transition-state theory on optB88-vdW//r²SCAN+rVV10 run on pristine W(110), tetrakis(dimethylamido)hafnium adsorbed on a full inhibitor layer of (3-aminopropyl)triethoxysilane (bound by APTES → SiC7H18NO2* + C2H5O*; 1.3 per nm²), less one molecule per cell,, 1.48 nm² cell (remark: not checked against measurements; the inhibitors move aside, over an unknown barrier; with estimated vibrations) finished: Arrhenius activation energy of molecular desorption at 250 °C = 2.26 eV, log10 of the first-order rate constant for molecular desorption in s⁻¹ at 150 °C = -3.3, log10 of the first-order rate constant for molecular desorption in s⁻¹ at 250 °C = 1.9, log10 of the first-order rate constant for molecular desorption in s⁻¹ at 350 °C = 5.4
transition-state theory on optB88-vdW//r²SCAN+rVV10 run on a-HfO2 (6.7 OH/nm²), (cyclopentadienyl)tris(dimethylamido)hafnium adsorbed on a full inhibitor layer of octylphosphonic acid (bound by OctPO3H2 + OH* → PC8H17O3* + H* + H2O; 5.0 per nm²), less one molecule per cell,, 1.19 nm² cell (remark: not checked against measurements; one patch of a glass that a learned potential made; the reference layer relaxed to a lower form; with estimated vibrations) finished: Arrhenius activation energy of molecular desorption at 250 °C = 0.99 eV, log10 of the first-order rate constant for molecular desorption in s⁻¹ at 150 °C = 7.3, log10 of the first-order rate constant for molecular desorption in s⁻¹ at 250 °C = 9.6, log10 of the first-order rate constant for molecular desorption in s⁻¹ at 350 °C = 11.1